Computed values

ordered Mg0.125Zn0.875Se in F-43m, cubic, Er replacing Zn (Er_{Zn}), ordered alloy, Wyckoff position 4b coordinated by 4 Se atoms at 2.47 Å on average, using elemental reservoirs by HSE06 (remark: the guest's 4f shell is frozen; not checked against measurements) => E_form (EF at midgap) -1.82 eV, energetically most favorable charge state, Fermi level halfway between VBM and CBM 1 e, charge-state +1 formation energy (EF at the VB maximum) -3.07 eV
ordered Ga0.875Al0.125As in F-43m, cubic, Er replacing Ga (Er_{Ga}), ordered alloy, Wyckoff 24g, coordinated by 4 As at an average 2.46 Å, chemical potentials set to the elemental phases (all Δμ = 0) by rev-vdW-DF2 with HSE06 band edges (remark: the guest's 4f shell is frozen; not checked against measurements) => E_form (EF at midgap) -0.07 eV, energetically most favorable charge state, Fermi level halfway between VBM and CBM 0.00 e
ordered In0.5Al0.5P in P-4m2, tetragonal, Bi replacing P (Bi_{P}), Δμi = 0 for all elements, relative to the elemental phases by HSE06 (remark: not checked against measurements) => E_form (EF at midgap) 1.68 eV, energetically most favorable charge state, Fermi level halfway between VBM and CBM 0.00 e, charge-state 0 formation energy (EF at the VB maximum) 1.68 eV
ordered Mg0.5Zn0.5O in Pmc21, orthorhombic, Pb replacing Mg (Pb_{Mg}), ordered compound, μi set to the pure elements by rev-vdW-DF2 with HSE06 band edges (remark: not checked against measurements) => E_form (EF at midgap) 4.46 eV, energetically most favorable charge state, Fermi level halfway between VBM and CBM 1 e